Calculated properties

We ran PBEsol+DMFT on NbMoCo10 (R-3) and found that its theoretical Eg is 0.00 eV.

We ran r²SCAN on Pd1 Pt1 Si2 (P21/m, No. 11) and found that its theoretical Eg is 0.00 eV.

When Co1 Hf2 In1 (P4/mmm, No. 123) (treated as non-magnetic) is calculated with r²SCAN, the theoretical Eg is 0.00 eV.

We ran r²SCAN on In1 V3 (Cmcm, No. 63) (using the V3Al cell parameters) and found that its theoretical Eg is 0.00 eV. Experimentally, unstrained In1 V3 (phase not stated) has a band gap of 0 eV (a metal, no gap).

When Fe1 La2 Li1 O6 (R-3, No. 148) is calculated with WC (remark: not the ground state), the theoretical Eg is 0.71 eV.

We ran HISS on 4H-ZnS (initially P63mc) and found that its theoretical Eg is 3.96 eV. In experiments on ZnS (P63mc), the band gap is 3.85 eV (4H).

We ran HSE06+D3 on C4Br4S3 (P-1) (+1.5% biaxial strain in the (010) plane, other dimensions held) and found that its theoretical Eg is 2.75 eV.

We ran HSE on Bi2GeO5 (Cmc21) (-1.5% biaxial strain in the (001) plane) and found that its theoretical Eg is 3.62 eV. As measured, Bi2GeO5 (orthorhombic, Cmc21) has an optical gap of 3.35 eV (powder, nanostructure, from absorption edge near 370 nm, nanosheet microflowers, UV-vis diffuse reflectance).

When PtTl2F6 (P-3m1) is calculated with r²SCAN, the theoretical Eg is 2.64 eV.

When a sheet of Mo2S2SeTe is calculated with GW (G₀W₀@r2SCAN), the theoretical Eg is 2.12 eV.

When Cd3 S2 Se4 Zn3 (Pm, No. 6) (+1.6% (001) biaxial strain) is calculated with DD-r2SCANH, the theoretical Eg is 1.97 eV.

When Li1 Nb1 Pb1 Ru1 (F-43m, No. 216) is calculated with HSE, the theoretical Eg is 1.13 eV.

When Na6CdSn2 (C2/m) (-3% biaxial strain in the (100) plane) is calculated with AM05, the theoretical Eg is 0.00 eV.

When Rh5Ag (Cmmm) is calculated with BEEF-vdW, the theoretical Eg is 0.00 eV.

When Ge1 Ni6 Ru2 Si3 (Pm, No. 6) is calculated with LDA, the theoretical Eg is 0.00 eV.

We ran rMS-RPBEl on Rh3Co5 (I-4m2) (on the lattice of Rh3Ir5) and found that its theoretical Eg is 0.00 eV.